Calculated properties

formula & symmetry & system & theory & mean atomic volume [Å^3/atom] \\
\hline
Na8IrPtO8 & P4/m & +3.6% uniaxial strain along [110] & DFT-PBEsol & 13.5 \\
ordered CoGe0.25Si0.75 & R3 & ε_[11-20] = +1%, uniaxial & DFT-PBEsol & 11.0 \\
Ag5In4Sn & Cm & (010) biaxial strain, ε = +2% & PET-MAD-S 1.6 (machine-learned potential) & 21.8 \\
Na2LiS3 & Amm2 & - & DFT-PBE & 21.1 \\
Pb2InNbO6 & Amm2 & - & SevenNet-0 (machine-learned potential) & 15.3 \\
ordered InSe0.5S0.5 & P-6m2 & - & PET-MAD-S 1.6+D3(BJ) (machine-learned potential) & 27.9 \\
Fe2PtPd5 & P4/mmm & - & PET-OMat-S (machine-learned potential) & 14.7 \\
V2MoRu & Fm-3m & at 4.5 GPa & DFT-PBEsol & 13.3 \\